Simulation summary

crystal	system	method	nearest Mo neighbor distance of the F solute [Å]	Bader charge on the F solute atom [e]	site volume of the F solute from Voronoi tessellation [Å3]
F at the symmetric Σ7 [-111] tilt grain boundary on the (321) plane in bcc Mo	solute at its minimum-energy site, area per solute 0.93 nm²	r²SCAN	2.15	-0.82	13.3